Within DFT (r2SCAN), the recoil ejection of Si from the surface of clean Si0.5Ge0.5(100)-p(2×2) surface with buckled dimers (Si given momentum along the outward surface normal, 2 Si-Si and 1 Si-Ge bonds to the rest of the surface, Δz = 0.94 Å below the highest atom, 1.22 nm² cell, 0 K) (remark: Bader's method divides the host's own bonds unreliably) is found to have a Bader charge of the kicked Si (before the kick) of -0.15 e, a mean Bader charge of the Ge bonded to it (before the kick) of 0.01 e and a mean Bader charge of the Si bonded to it (before the kick) of 0.18 e.